r2SCAN predicts that iridium diphosphide in P2$_{1}$/c, No. 14 has a cell volume per atom of 15.3 Å^3/atom.
HSE06 gives LaFrO$_{2}$ in R3m, No. 160 a static dielectric constant κ of 23.3.
r2SCAN+rVV10 gives lead(II) oxide in Ibam, No. 72 a magnetic moment of 0.00 μB/atom.
PBEsol gives TaNaB$_{4}$ in P6/mmm, No. 191 an electron-phonon resistivity at 300 K along the direction of highest conductivity of 6.73 μΩ·cm, a ρ$_{max}$/ρ$_{min}$ over crystal directions of 7.51, an electron-phonon resistivity at 77 K in the Ziman approximation of 0.49 μΩ·cm, a temperature coefficient of resistivity (TCR) due to electron-phonon scattering at 300 K of 0.57 % per K, a Drude scattering time τ at 300 K of 62.8 fs and a Drude plasma frequency ω$_{p}$ from PBEsol of 2.87 eV.
r2SCAN predicts that Zn2GeSe4 in I-4 has a cell volume per atom of 23.9 Å^3/atom.
r2SCAN+rVV10 gives LaCaNaN$_{2}$ in P3m1, No. 156 a density of 4.53 g/cc, an energy relative to the most stable decomposition products of 99 meV per atom and an atomization energy per atom of 4.33 eV/atom.
HSE06 gives Zn$_{3}$SeS$_{2}$ in Pmn2$_{1}$, No. 31 a calculated direct gap E$_{g}$^dir of 2.64 eV, a density of 4.48 g/cc and an energy relative to the most stable decomposition products of 8 meV per atom.
When SnZnNa2S4 (I-4) is measured, the band gap is 3.1 eV (tetragonal). HSE06 predicts that kesterite SnZnNa$_{2}$S$_{4}$ has a calculated direct gap E$_{g}$^dir of 3.10 eV.